DFT results

r²SCAN+U+rVV10 predicts that FeHg2KCl8 (P-1, No. 2) has a spacing between the uppermost valence band and the next one of like spin of 0.01 eV.
r²SCAN+U predicts that Cr2RbF7 (P2/m, No. 10) has a spacing between the uppermost valence band and the next one of like spin of 0.00 eV.
DFT (r2SCAN) predicts that BaTcO4 (I41/a) has a spacing between the uppermost valence band and the next one of like spin of 2.97 eV.
DFT (r2SCAN) predicts that Ba3YPtRuO9 (C2/m) has a spacing between the uppermost valence band and the next one of like spin of 0.00 eV.
r²SCAN+rVV10 predicts that Th2NBr3 (C2/m, No. 12) has a spacing between the uppermost valence band and the next one of like spin of 0.45 eV.
DFT (r2SCAN) gives PdCaCsF6 (Imma, No. 74) a spacing between the uppermost valence band and the next one of like spin of 0.84 eV.
r²SCAN+rVV10 predicts that UYTl2S4 (P2/m, No. 10) has a spacing between the uppermost valence band and the next one of like spin of 0.34 eV.
r²SCAN+U gives UHoCa2O6 (R3, No. 146) a spacing between the uppermost valence band and the next one of like spin of 1.36 eV and a separation of the valence-band edges of the two spin channels of 1.27 eV.
r²SCAN+U predicts that Ni2VO7P (Cm, No. 8) has a spacing between the uppermost valence band and the next one of like spin of 0.16 eV.
r²SCAN+U gives CrIn2LiCl6 (Fm-3m, No. 225) a spacing between the uppermost valence band and the next one of like spin of 0.00 eV.
DFT (r2SCAN) gives MnZn4OS4 (Cm, No. 8) a spacing between the uppermost valence band and the next one of like spin of 0.00 eV.
r²SCAN+rVV10 predicts that Tl3CePm2S6 (C2/m) has a spacing between the uppermost valence band and the next one of like spin of 0.95 eV and a separation of the valence-band edges of the two spin channels of 0.91 eV.
r²SCAN+U predicts that TiMn2F8 (C2/m, No. 12) has a spacing between the uppermost valence band and the next one of like spin of 0.22 eV.
r²SCAN+rVV10 predicts that AuMnRbTe2 (Cmme, No. 67) has a spacing between the uppermost valence band and the next one of like spin of 0.00 eV.
r²SCAN+U predicts that NaVO5As (P21/c, No. 14) has a spacing between the uppermost valence band and the next one of like spin of 0.00 eV.
r²SCAN+U+rVV10 gives RbCu2MnCl8 (P-1) a spacing between the uppermost valence band and the next one of like spin of 0.06 eV.
r²SCAN+U+rVV10 predicts that Mg2MnI6 (P-31m) has a spacing between the uppermost valence band and the next one of like spin of 0.00 eV.
r²SCAN+U+rVV10 gives C2H14F4N2O2V (P-1, No. 2) a spacing between the uppermost valence band and the next one of like spin of 0.00 eV and a separation of the valence-band edges of the two spin channels of 2.46 eV.
r²SCAN+U+rVV10 predicts that RbYVCl6 (P-31c) has a spacing between the uppermost valence band and the next one of like spin of 0.00 eV and a separation of the valence-band edges of the two spin channels of 2.44 eV.
DFT (r2SCAN) gives europium chlorapatite (Eu5P3O12Cl) a spacing between the uppermost valence band and the next one of like spin of 0.00 eV.
DFT (r2SCAN) gives VPbTeO6 (P-31c, No. 163) a spacing between the uppermost valence band and the next one of like spin of 0.00 eV.
r²SCAN+rVV10 gives Ba2N2Se (C2/c) a spacing between the uppermost valence band and the next one of like spin of 0.14 eV.
DFT (r2SCAN) predicts that Pd3Cu2O8 (C2/m, No. 12) has a spacing between the uppermost valence band and the next one of like spin of 0.13 eV.
DFT (r2SCAN) predicts that OsKOF4 (C2/m, No. 12) has a spacing between the uppermost valence band and the next one of like spin of 0.03 eV.